First-principles data

ordered Ba<sub>0.5</sub>Sr<sub>0.5</sub>Ga<sub>2</sub>O<sub>4</sub> in P-31m; DFT (LDA); mean electron mass: 0.34 m_e
IrSc<sub>2</sub>Ti<sub>3</sub> in R-3m; SevenNet-0 (machine-learned potential) (remark: doubtful: it relaxed to a cell whose proportions differ from the given one's by over 8%); shear modulus (Hill average): 18.32 GPa; Young's modulus (Hill average): 52.37 GPa; elastic constant C11: 138.2 GPa; elastic constant C12: 110.6 GPa; elastic constant C13: 119.3 GPa; elastic constant C33: 149.1 GPa
AgCd<sub>2</sub>Sc in Fm-3m, using the ScAgZn<sub>2</sub> cell parameters; DFT-PBEsol; density of states within about 0.2 eV of the Fermi level: 0.344 states/eV per atom; mean Fermi velocity: 6.192 10⁵ m/s
BaAgO2 in P4/mmm; OFR2; volume: 16.3 Å³/atom
AsGa<sub>2</sub>InN<sub>2</sub> in Imm2, (001) plane strained biaxially by +1.5%; DFT (LDA); density of states within about 0.2 eV of the Fermi level: 0.118 states/eV per atom; energy relative to the unstrained cell: 3.000 meV/atom; mean in-plane stress, positive in tension: 1.994 GPa
AuLaN in P4/nmm; PET-MAD-S 1.6 (machine-learned potential); energy of formation: -1.03 eV/atom
SrRh2B2N in I4/mmm; optPBE-vdW; lowest optical phonon at the zone centre (negative if imaginary): 123.2 cm⁻¹
ScIn2AlN4 in R3m; DFT-PBEsol; energy of formation: -0.71 eV/atom
LiAuP2 in C2/m; PBEsol+D3(BJ); theoretical smallest direct gap: 1.528 eV
Au<sub>2</sub>Cu<sub>3</sub> in R-3m; optB88-vdW; density of states within about 0.2 eV of the Fermi level: 0.296 states/eV per atom
Y3Au2In in P4/mmm, +1% biaxial strain in the (100) plane; DFT-PBEsol; lowest optical phonon at the zone centre (negative if imaginary): 46.26 cm⁻¹
GeInSn<sub>4</sub>Te<sub>6</sub> in C2/m; TM; density of states within about 0.4 eV of the Fermi level: 0.252 states/eV per atom
La4P3Sb in Cmmm, on the lattice of Y4P3Sb; DFT-r2SCAN; lowest optical phonon at the zone centre (negative if imaginary): 74.50 cm⁻¹
ordered Ge<sub>0.25</sub>Si<sub>0.75</sub>C in P-4m2, under uniaxial strain of +3% in the [001] direction, other dimensions fixed; DFT-HSE06; theoretical band gap: 2.12 eV
alpha-NaFeO2-type HfN<sub>2</sub>Sr; PBEsol on HSE06 bands with spin–orbit coupling (remark: doubtful); electron mobility at 300 K (mean over directions): 306.1 cm²/(V s); electron mobility at 300 K (in the basal plane): 308.9 cm²/(V s); electron mobility at 300 K (along c): 300.5 cm²/(V s); hole mobility at 300 K (mean over directions): 149.1 cm²/(V s); hole mobility at 300 K (in the basal plane): 184.6 cm²/(V s); hole mobility at 300 K (along c): 78.09 cm²/(V s)
C<sub>2</sub>FeMnY<sub>4</sub>Zn<sub>2</sub> in I4/mmm; PET-OMat-S (machine-learned potential); shear modulus (Hill average): 57.18 GPa; Young's modulus (Hill average): 143.4 GPa; highest zone-centre vibration of the computed cell: 760.6 cm⁻¹; Poisson's ratio (Hill average): 0.254; longitudinal speed of sound in a polycrystal: 5.532 km/s; transverse speed of sound in a polycrystal: 3.176 km/s
InBi3Sb4O12 in P1; r²SCAN+D4 (remark: doubtful: it includes the strain energy of another functional's geometry); energy of formation: -1.41 eV/atom
gamma-dinickel orthosilicate, (111) plane strained biaxially by +1.5%; DFT-PBEsol; net moment: 0.57 μB/atom
AuCaPtSr in C2; SevenNet-0 (machine-learned potential); volume: 26.4 Å³/atom
KZnP in P-6m2; DSH; theoretical smallest direct gap: 1.769 eV
Al5N2PAs2 in Cm; PET-OMat-S (machine-learned potential); bulk modulus: 97 GPa
ordered CsSnBr<sub>2</sub>Cl<sub>0.5</sub>I<sub>0.5</sub> in Amm2; EV93; mean electron mass: 0.21 m_e
AlCuF<sub>6</sub> in R-3; SevenNet-0 (machine-learned potential); lowest optical phonon at the zone centre (negative if imaginary): 79.43 cm⁻¹
antiperovskite Cu<sub>3</sub>NZn; DFT-PBEsol; density of states within about 0.2 eV of the Fermi level: 0.435 states/eV per atom; shear modulus (Hill average): 38.63 GPa; Young's modulus (Hill average): 106.6 GPa; elastic constant C11: 217.0 GPa; elastic constant C12: 113.7 GPa; elastic constant C44: 31.76 GPa
ordered Ga<sub>0.75</sub>Al<sub>0.25</sub>P<sub>0.25</sub>As<sub>0.75</sub> in Amm2; DFT-r2SCAN (remark: without LO-TO splitting); top optical phonon: 381 cm-1
AlCuSnTe<sub>4</sub> in I-4; DFT-HSE06; lowest optical phonon at the zone centre (negative if imaginary): 53.47 cm⁻¹
AlNTi<sub>2</sub> MAX phase, +1% biaxial strain in (0001), no Poisson relaxation; DFT (LDA); density of states within about 0.2 eV of the Fermi level: 0.479 states/eV per atom
NaAgO2 in C2/c; DFT-r2SCAN (remark: without LO-TO splitting); top optical phonon: 587 cm-1
wurtzite cadmium(II) selenide, (0001) plane strained biaxially by -1.5%; TASK; theoretical band gap: 2.05 eV; vs observed: unstrained CdSe (P63mc): band gap = 1.74 eV (300 K)
RuSbAs in Pmn21; MS1 (remark: doubtful); hole mass (harmonic mean over directions): 0.425 m_e
AlF<sub>6</sub>Ir in R-3; vdW-DF2; energy of formation: -2.74 eV/atom
Al<sub>2</sub>S<sub>5</sub>SeZn<sub>3</sub> in R3, (0001) plane strained biaxially by -1%; DFT-HSE06; theoretical smallest direct gap: 3.560 eV